Calculations on splitting of chemisorbed or physisorbed Si(CH₃)₂(CHCH₂) into Si(CH₃)₂* + CH₂CH* on aluminum-terminated θ-CuAl₂(001) with r²SCAN+rVV10//rev-vdW-DF2 (remark: the same calculation in rev-vdW-DF2 missed its lab check) yield an energy barrier for the surface reaction from the adsorbed initial state of 0.87 eV.

Calculations on the reaction cyclo[CH2CH2CH2CH2CH2CH2CH2CH2]* → cyclo[CH2CH2CH2CH2CH2CH2CH2CH]* + H* on Ir(211) with optB88-vdW//rev-vdW-DF2 (remark: the same calculation in rev-vdW-DF2 missed its lab check) yield an energy barrier for the surface reaction from the adsorbed initial state of 0.39 eV and an ETS relative to the gas-phase reactant of -0.70 eV.

Calculations on CH₂CNC* → CH₂C* + CN* on Al-terminated RuAl(100) with RPBE//rev-vdW-DF2 yield an energy barrier for the surface reaction from the adsorbed initial state of 1.53 eV.

Calculations on C₂H₂* → 2 CH* on Al/Rh-terminated RhAl(110) with RPBE//rev-vdW-DF2 yield an energy barrier for the surface reaction from the adsorbed initial state of 2.10 eV and an ETS relative to the gas-phase reactant of 0.39 eV.

Calculations on the loss of one Br atom from adsorbed AlBrCl₂ to the Al/Sc-terminated Al₃Sc(111) surface, leaving AlCl₂* and Br* with rev-vdW-DF2 (remark: this method missed its lab check) yield an energy barrier for the surface reaction from the adsorbed initial state of 0.09 eV and an ETS relative to the gas-phase reactant of -1.87 eV.

Calculations on the elementary step BHF₂* + * → BF₂* + H* on Ru(0001) with optB88-vdW//rev-vdW-DF2 (remark: the same calculation in rev-vdW-DF2 missed its lab check) yield an energy barrier for the surface reaction from the adsorbed initial state of 0.01 eV and an ETS relative to the gas-phase reactant of -0.90 eV.

Calculations on the reaction CH3OH* → CH3O* + H* on Rh(111) precovered with 6.0 Cl per nm² (1.01 nm² cell) with r²SCAN+rVV10//rev-vdW-DF2 (remark: the same calculation in rev-vdW-DF2 missed its lab check on clean surfaces' barriers; the slab's lower magnetic state isn't used) yield an energy barrier for the surface reaction from the adsorbed initial state of 1.17 eV, a reverse Ea relative to isolated adsorbed products of 0.68 eV, an ETS relative to the gas-phase reactant of 0.21 eV and a transition-state energy relative to that on the clean surface, both referenced to the gas phase of 0.18 eV.

Calculations on the elementary step CCHCHCHC* + * → CCHCCHC* + H* on Co(0001) with optB88-vdW//rev-vdW-DF2 (remark: the same calculation in rev-vdW-DF2 missed its lab check) yield an energy barrier for the surface reaction from the adsorbed initial state of 1.20 eV.

With rev-vdW-DF2, we obtain for the reaction Ta((CH3)3CN)(N(CH3)2)3(NH)* → Ta((CH3)3CN)(N(CH3)2)3* + NH* on N-terminated ε-TaN(10-11) (remark: this method missed its lab check; the saddle has no imaginary mode on a rigid slab; the barrier may be too low, as DFT didn't follow the whole path) an energy barrier for the surface reaction from the adsorbed initial state of 0.21 eV.

Calculations on the reaction TiCpCl3* → Ti(cyclo[CCHCHCHCH])Cl3* + H* on Si-terminated C49-TiSi2(021) (axes a < c < b) with rev-vdW-DF2 (remark: this method missed its lab check; further bonds break past the saddle) yield an energy barrier for the surface reaction from the adsorbed initial state of 0.85 eV and an ETS relative to the gas-phase reactant of 0.36 eV.

With rev-vdW-DF2, we obtain for the loss of one I atom from adsorbed SiHI to the Co/Si-terminated CoSi(100) surface, leaving SiH* and I* (remark: this method missed its lab check; a bond is so stretched that an adsorbate may be little more than its pieces) an energy barrier for the surface reaction from the adsorbed initial state of 0.23 eV.

With RPBE//rev-vdW-DF2, we obtain for the decomposition of SiH₄* to SiH₃* + H* over silicon-terminated tetragonal MoSi₂(112) with preadsorbed oxygen (7.3 atoms/nm²) (lateral cell area: 1.24 nm²) (remark: the surface itself rearranges; the layer rearranges into a lower form than its reference; the layer has a lower arrangement that the search missed; counts from the reactant's rearranged layer; may include a further rebuilding of the surface) an energy barrier for the surface reaction from the adsorbed initial state of 0.74 eV and a reverse Ea relative to isolated adsorbed products of 1.94 eV.

Calculations on the reaction Ir(Cp)* → Ir* + (Cp)* on Si-terminated IrSi(011) (axes b < a < c) with RPBE//rev-vdW-DF2 (remark: a much lower path may exist; DFT didn't follow the whole path) yield an energy barrier for the surface reaction from the adsorbed initial state of 2.22 eV.

With RPBE//rev-vdW-DF2, we obtain for the reaction MoO2(acac)2* → MoO(acac)2* + O* on Mo(321) (acac: acetylacetonate) (remark: the barrier may be far too high, as the path may not begin at the reactant's lowest pose) an energy barrier for the surface reaction from the adsorbed initial state of 1.45 eV and an ETS relative to the gas-phase reactant of -1.83 eV.

Calculations on loss of one Cl atom from adsorbed WOCl₂ to the surface, forming WOCl* and Cl*, on Si-terminated WSi₂(112) in the tetragonal phase with optB88-vdW//rev-vdW-DF2 (remark: the same calculation in rev-vdW-DF2 missed its lab check) yield an energy barrier for the surface reaction from the adsorbed initial state of 0.07 eV.

With RPBE//rev-vdW-DF2, we obtain for the reaction AlH2F* → AlHF* + H* on Al/Ni-terminated NiAl(110) an energy barrier for the surface reaction from the adsorbed initial state of 0.09 eV and an ETS relative to the gas-phase reactant of -1.32 eV.